First-principles data

1. the reaction N(CH3)2* → CH3NCH2* + H* on Si-terminated Mo3Si(110): harmonic transition-state theory on RPBE//rev-vdW-DF2 log10 of the forward rate constant in s⁻¹ (200 °C) 2.8, log10 of the forward rate constant in s⁻¹ (300 °C) 4.5, log10 of the forward rate constant in s⁻¹ (400 °C) 5.8, log10 of the backward rate constant in s⁻¹ (300 °C, per site at unit coverages) 9.0
2. elementary step acac* + HCOOH* -> Hacac* + HCOO* on the Mo(111) surface, Hacac: acetylacetone (enol), acac: acetylacetonate: harmonic transition-state theory on RPBE//rev-vdW-DF2 log10 of the forward rate constant in s⁻¹ (200 °C, per site at unit coverages) 3.4, log10 of the forward rate constant in s⁻¹ (300 °C, per site at unit coverages) 4.9, log10 of the forward rate constant in s⁻¹ (400 °C, per site at unit coverages) 6.0, log10 of the backward rate constant in s⁻¹ (300 °C, per site at unit coverages) 5.1
3. the reaction CH2N* → CH2* + N* on Al-terminated Al3Ti(110): harmonic transition-state theory on optB88-vdW//rev-vdW-DF2 (remark: the same calculation in rev-vdW-DF2 missed its lab check on barriers) log10 of the forward rate constant in s⁻¹ (200 °C) 2.2, log10 of the forward rate constant in s⁻¹ (300 °C) 4.1, log10 of the forward rate constant in s⁻¹ (400 °C) 5.5, log10 of the backward rate constant in s⁻¹ (300 °C, per site at unit coverages) 0.0
4. CF2O* dissociation to CFO* + F* at the (211) surface of iridium: harmonic transition-state theory on optB88-vdW//rev-vdW-DF2 (remark: the same calculation in rev-vdW-DF2 missed its lab check on barriers) log10 of the forward rate constant in s⁻¹ (200 °C) 9.6, log10 of the forward rate constant in s⁻¹ (300 °C) 10.2, log10 of the forward rate constant in s⁻¹ (400 °C) 10.6, log10 of the backward rate constant in s⁻¹ (300 °C, per site at unit coverages) -0.1, log10 of the reaction probability per collision from the gas (300 °C) 0.0
5. SiOCH3(ads) → CH3O(ads) + Si(ads) on Si-terminated TaSi2(10-12): harmonic transition-state theory on RPBE//rev-vdW-DF2 log10 of the forward rate constant in s⁻¹ (200 °C) 1.5, log10 of the forward rate constant in s⁻¹ (300 °C) 3.3, log10 of the forward rate constant in s⁻¹ (400 °C) 4.6, log10 of the backward rate constant in s⁻¹ (300 °C, per site at unit coverages) 4.1
6. SiH3Cl(ads) → SiH3(ads) + Cl(ads) on Si-terminated RhSi(011) (MnP type, axes b < a < c): harmonic transition-state theory on r2SCAN+rVV10//rev-vdW-DF2 (remark: the same calculation in rev-vdW-DF2 missed its lab check on barriers; the saddle is mainly another motion than the bond's breaking) log10 of the forward rate constant in s⁻¹ (200 °C) 12.1, log10 of the forward rate constant in s⁻¹ (300 °C) 12.1, log10 of the forward rate constant in s⁻¹ (400 °C) 12.1, log10 of the backward rate constant in s⁻¹ (300 °C, per site at unit coverages) 1.6, log10 of the reaction probability per collision from the gas (300 °C) 0.0
7. the reaction Ti(N(CH3)2)2(Cp)* → Ti(N(CH3)2)2* + (Cp)* on Si-terminated C49-TiSi2(021) (axes a < c < b): harmonic transition-state theory on optB88-vdW//rev-vdW-DF2 (remark: the same calculation in rev-vdW-DF2 missed its lab check on barriers; only an estimate, as no saddle converged) log10 of the forward rate constant in s⁻¹ (200 °C) 0.0, log10 of the forward rate constant in s⁻¹ (300 °C) 2.3, log10 of the forward rate constant in s⁻¹ (400 °C) 3.9, log10 of the backward rate constant in s⁻¹ (300 °C, per site at unit coverages) 2.6
8. the reaction NbCl5* + SiCl3* → NbCl4* + SiCl4* on Si-terminated NbSi2(10-12): harmonic transition-state theory on rev-vdW-DF2 (remark: this method missed its lab check on barriers; the surface itself rearranges; a much lower path may exist; further bonds break past the saddle) log10 of the forward rate constant in s⁻¹ (200 °C, per site at unit coverages) -1.2, log10 of the forward rate constant in s⁻¹ (300 °C, per site at unit coverages) 1.3, log10 of the forward rate constant in s⁻¹ (400 °C, per site at unit coverages) 3.0, log10 of the backward rate constant in s⁻¹ (300 °C, per site at unit coverages) 5.2
9. reaction HMe-amd* → Me-amd* + H* on Al-terminated RuAl(100), HMe-amd: N,N'-dimethylacetamidine, Me-amd: N,N'-dimethylacetamidinate: harmonic transition-state theory on r2SCAN+rVV10//rev-vdW-DF2 (remark: the same calculation in rev-vdW-DF2 missed its lab check on barriers) log10 of the forward rate constant in s⁻¹ (200 °C) 7.4, log10 of the forward rate constant in s⁻¹ (300 °C) 8.6, log10 of the forward rate constant in s⁻¹ (400 °C) 9.5, log10 of the backward rate constant in s⁻¹ (300 °C, per site at unit coverages) 0.5, log10 of the reaction probability per collision from the gas (300 °C) 0.0
10. elementary step MoCl4(ads) + Si(ads) → MoCl3(ads) + SiCl(ads) on tetragonal MoSi2(112) with Si termination: harmonic transition-state theory on rev-vdW-DF2 (remark: this method missed its lab check on barriers; the surface itself rearranges) log10 of the forward rate constant in s⁻¹ (200 °C, per site at unit coverages) 4.6, log10 of the forward rate constant in s⁻¹ (300 °C, per site at unit coverages) 5.9, log10 of the forward rate constant in s⁻¹ (400 °C, per site at unit coverages) 6.8, log10 of the backward rate constant in s⁻¹ (300 °C, per site at unit coverages) -7.2
11. the reaction Al(N(CH3)2)2(Me-amd)* → Al(N(CH3)2)2* + Me-amd* on Al/Ni-terminated NiAl(110), Me-amd: N,N'-dimethylacetamidinate: harmonic transition-state theory on r2SCAN+rVV10//rev-vdW-DF2 (remark: the same calculation in rev-vdW-DF2 missed its lab check on barriers; the saddle is mainly another motion than the bond's breaking) log10 of the forward rate constant in s⁻¹ (200 °C) 8.5, log10 of the forward rate constant in s⁻¹ (300 °C) 9.5, log10 of the forward rate constant in s⁻¹ (400 °C) 10.1, log10 of the backward rate constant in s⁻¹ (300 °C, per site at unit coverages) 7.9, log10 of the reaction probability per collision from the gas (300 °C) 0.0
12. formation of 2 NH2* from N2H4* on Rh(111) at a precoverage of 7.9 NH nm⁻², 1.01 nm² cell: harmonic transition-state theory on RPBE//rev-vdW-DF2 (remark: the layer rearranges into a higher form than its reference, and a lower one may exist; the barrier may be too high, as the path starts above the reactants' lowest state; the reactant is unbound in this method, so this means little) log10 of the forward rate constant in s⁻¹ (200 °C) 1.6, log10 of the forward rate constant in s⁻¹ (300 °C) 3.5, log10 of the forward rate constant in s⁻¹ (400 °C) 4.8